tetragonal Mg₂AgInTe₄ in I4̄2m, Si at the In position (Si(In)), 1 in 4 by DFT-r2SCAN -> calculated widest gap near the Fermi level 1.113 eV, calculated gap between filled and empty levels 0.000 eV